Computed values

According to PBE0-D3(BJ)//ωB97X-D3(BJ), the gas-phase ion-pair formation e⁻ + Hdmpd → CH3CCHC(CH2)CH3⁺ (rearranged) + CH3⁻ + e⁻ (parent molecule: 2,4-dimethyl-1,3-pentadiene) (remark: not checked against measurements) has a thermochemical threshold at 0 K of 9.87 eV.
At the CCSD(T)//ωB97X-D3(BJ) level, the gas-phase dissociative ionization e⁻ + GeH(CF3) → GeH + CF3⁺ + 2 e⁻ (remark: not checked against measurements) shows a thermochemical threshold at 0 K of 11.74 eV.
At the ωB97M-V//ωB97X-D3(BJ) level, the gas-phase dissociative electron attachment e⁻ + SbHCl2 → SbHCl + Cl⁻ (remark: not checked against measurements) shows a thermochemical threshold at 0 K of -0.31 eV.
According to PBE0-D3(BJ)//ωB97X-D3(BJ), the gas-phase dissociative electron attachment e⁻ + Hf(NMe2)(OMe) → Hf(OMe) + NMe2⁻ (remark: not checked against measurements) has a thermochemical threshold at 0 K of 3.36 eV.